First-principles data

[r²SCAN+D4] SrSO3 (P2_1/m), (010) slab, 10.5 Å slab: computed Eg = 4.5 eV
[HSE06 hybrid DFT] BaPd2Ga (R-3m), (10-10) slab, 7.6 Å slab: computed Eg = 0.0 eV
[DFT (PBEsol)] Y2Ni2Sn (Immm), (010) surface, 5.6 Å film: computed Eg = 0.0 eV
[DFT (PBEsol)] RhNi4 (I4/m): computed Eg = 0.0 eV
[DFT (PBEsol)] HfAu5Zn4 (P4/mmm): computed Eg = 0.0 eV
[HSE06 hybrid DFT] Sc2Mn3Ge (P63/mmc), (10-10) surface, 12.7 Å film: computed Eg = 0.0 eV
[HSE06 hybrid DFT] Ta3MoGa2C2 (P3m1): computed Eg = 0.0 eV
[r²SCAN+SOC] ZrTiSe2Te2 (P2/m), nanosheet, 2-layer: computed Eg = 0.0 eV
[HISS] Cu2MnSiS4 (I-42m), (100) slab, 7.9 Å slab: computed Eg = 0.3 eV
[r2SCAN meta-GGA] Y4Zn3Al (R-3m): computed Eg = 0.0 eV
[BEEF-vdW] SrCa2Mg2Ga2 (R-3m): computed Eg = 0.0 eV
[PBEsol+DMFT] NiAgIn2 (Imm2): computed Eg = 0.0 eV
[HSE06 hybrid DFT] YTi2Ga2 (I4/mmm): computed Eg = 0.0 eV
[HSE06 hybrid DFT] IrNi4, (100) film, about 8 Å thick ({310} on the underlying cubic axes), with Fe for the outermost Ni: computed Eg = 0.0 eV
[TM] BaAuGe, slab model of the (11-20) surface, film thickness ~9 Å, plane indexed on the ordered lattice, Ca replacing the outermost Ba atoms: computed Eg = 0.0 eV
[r2SCAN meta-GGA] Zr6AlGaP (P-6): computed Eg = 0.0 eV